According to mBEEF, Sc2AsSe in C2/m has a cell volume per atom of 20.8 Å³/atom.
At the BEEF-vdW level, AgCu8 in I4/mmm (+0.8% biaxial strain in the (001) plane) shows a cell volume per atom of 13.1 Å³/atom.